First-principles data

We ran rev-vdW-DF2 on XeF2 adsorbed on θ-TaN(0001), with a full layer of NH in the places of the next N (coverage 1.12 per nm², reacted: split into Xe (unbound) and 2 × HF (with H from the surface, unbound), 2 Xe-F bonds opened) (remark: an idealized termination) and found that its shortest bond from adsorbate F to surface H is 0.99 Å.